The point defect Re_W in 3R-S2W (No. 160) was studied in r2SCAN+rVV10 with HSE06 band edges, where its emission width at 300 K (hole capture at charge 0) equals 0.21 eV.
A dilute Si dopant in AuInYb (No. 189) was studied in r²SCAN (remark: it replaces Au), where its heat of solution at saturation equals 0.17 eV and its change of volume equals -3.3 Å³ per solute atom.
The (0 1 0) face of BaBi2LaS6 (No. 14) (outermost layer 2 S, subsurface LaBi, from the bulk band edges) was studied in HSE, where its ionization potential equals 5.27 eV.
Within HSE, the (102) surface of BaBi2Nb2O9 (I4/mmm) (ending in NbO3 over Bi, from the bulk band edges) is found to have an electron affinity of 2.42 eV.
The (10-1) surface of RbVP2S7 (C2) (ending in P over S, from the bulk band edges) was studied in HSE, where its ionization potential equals 6.41 eV.
The point defect V_Sb in AsCaMgSbSr (No. 36) was studied in r2SCAN+rVV10 with HSE06 band edges, where its unpaired electrons (charge +2) equals 1, its unpaired electrons (charge +1) equals 0.00 and its unpaired electrons (charge 0) equals 1.
Within HSE, the (2 1 1) face of cubic Cl3MnRb (outermost layer half a plane of Cl, subsurface RbMnCl, from the bulk band edges) is found to have an electron affinity of 2.81 eV.
The (1 1 1) face of BiIrO6Sr2 (No. 14) (outermost layer O, subsurface O) was studied in r²SCAN, where its moment within spheres of topmost atoms (Ir) equals 0.82 μB.
The point defect V_O in Ca3O6W (No. 14) (Wyckoff position 4e at (0.17, 0.18, 0.45)) was studied in HSE (remark: further charges may be stable), where its emission width at 300 K (hole capture at charge +1) equals 0.76 eV.
Within DD-RSH-CAM, Ga on Ti's site in RbTi2Br9 (P2/c) is found to have a transition level above valence band (0/-1) of 1.57 eV and a transition level below conduction band (0/-1) of 2.33 eV.
The (010) surface of SnP2N4 (Cmm2) (ending in half a plane of SnN2 over 2 P) was studied in r²SCAN, where its surface energy equals 1.48 J/m².
Within HSE, the V_Si-B_C complex in 4H-CSi (remark: B_C–v_Si can rearrange into a lower defect; v_Si(-4) may not be converged; v_Si can rearrange into a lower defect) is found to have a binding energy (positive if they attract) (Fermi level at the conduction band's bottom) of -0.33 eV.
The (11-20) face of HgMgTe2 (No. 160) (outermost layer HgMgTe2, subsurface HgMgTe2, from the bulk band edges) was studied in r2SCAN+rVV10, where its ionization potential equals 5.39 eV.
Within r2SCAN with HSE06 band edges, the point defect Se_B in B6BrCs3H12Se4 (No. 186) (Wyck. 6c, x/a = 0.23, y/b = 0.77, z/c = 0.37) is found to have a unpaired electrons (charge +1) of 0.00, a unpaired electrons (charge 0) of 1 and a unpaired electrons (charge -1) of 0.00.
Within r²SCAN, the C_Nb–Nb_C double antisite in C7Nb10 (No. 12) (charge: 0) (remark: ends as another defect, in which an exchanged atom lies far from the site that it was given) is found to have an energy to exchange two nearby atoms of 11.34 eV.
Within r2SCAN+rVV10, the (0 1 0) face of Mg3Se2Te (No. 9) (outermost layer MgTeSe, subsurface Mg) is found to have a tensile surface stress averaged over directions of 0.3 N/m.